DFT results

compound & symmetry & system & method & result & measured \\
\hline
Ba$_3$Ta$_2$O$_7$ & I4/mmm & - & r2SCAN+rVV10 & ρ$_{calc}$ 8.23 g/cc; E$_{hull}$ (compound itself excluded from the hull) 20 meV/atom; cohesive energy of the solid 6.77 eV atom⁻¹; density of states at the Fermi level 0.23 per eV per atom & - \\
Sc$_9$Al$_3$O$_2$ & P$\bar{3}$m1 & - & r2SCAN+rVV10 & ρ$_{calc}$ 3.38 g/cc; E$_{hull}$ (compound itself excluded from the hull) 18 meV/atom; cohesive energy of the solid 5.12 eV atom⁻¹; density of states at the Fermi level 0.62 per eV per atom & - \\
Zr$_3$Tc$_2$Tl & P4/mmm & (001) surface plane & r²SCAN & electron work function 4.0 eV & - \\
Ni$_{16}$GeSi$_{15}$O$_{48}$ & P1 & - & r2SCAN+U & ΔH$_f$ -2.3 eV atom⁻¹ & - \\
Zr$_3$SnO$_8$ & P1 & - & a fit to the RPA's screening (on r2SCAN's bands) & screening parameter μ 1.46 Å⁻¹ & - \\
Fe$_2$Ga$_3$ & P$\bar{3}$m1 & (11$\bar{2}$0) surface plane & r²SCAN & surface energy per unit area 1.4 J/m2 & - \\
Sr$_3$Ir$_2$O$_9$ & R$\bar{3}$c & (01$\bar{1}$2) surface plane & learned potential, on a structure that it relaxed and DFT didn't & machine-learning force field (MLFF) adsorption energy ΔE$_{ads}$ of O at a geometry relaxed only with the MLFF 3.23 eV; machine-learning force field (MLFF) adsorption energy ΔE$_{ads}$ of Cl at a geometry relaxed only with the MLFF 0.78 eV; oxygen adsorption energy minus chlorine adsorption energy from a machine-learning force field (MLFF), on an MLFF-optimised structure not optimised by DFT 2.45 eV & - \\
ZrTa$_2$C$_2$ & Immm & - & r2SCAN+rVV10 & average volume per atom 14 Å^3/atom & - \\
rock-salt MgSe & Fm-3m & - & evGW0 from r2SCAN & minimum vertical QP gap in eigenvalue-only self-consistent GW with fixed W (evGW0) 4.42 eV & MgSe (zinc blende, F-43m): band gap 4.05 eV (300 K) \\
Mo$_{16}$Ni$_{31}$Rh & Fmm2 & - & r²SCAN & average volume per atom 12 Å^3/atom & - \\
Pr$_3$Si$_2$ & P4/mbm & - & r²SCAN & ΔH$_f$ -0.7 eV atom⁻¹ & - \\
NiAs-type aluminum arsenide & P6$_3$/mmc & (21$\bar{3}$0) surface plane & r2SCAN+rVV10 & electron work function 5.4 eV & - \\
TlBiF$_4$ & P2$_1$/m & - & r2SCAN+rVV10 & shear modulus 20 GPa; Young's modulus of elasticity 53 GPa & - \\
Ca8ScIn15O32 & R-3m & - & r2SCANh & ΔH$_f$ -2.3 eV atom⁻¹ & - \\
LaZn$_{11}$ & I4$_1$/amd & (210) surface plane & RPBE & RPBE E$_{ads}$(CO$_2$, molecular) -0.30 eV & - \\
KV$_3$O$_7$ & C2/m & (20$\bar{1}$) surface plane & r²SCAN & surface energy per unit area 0.7 J/m2 & - \\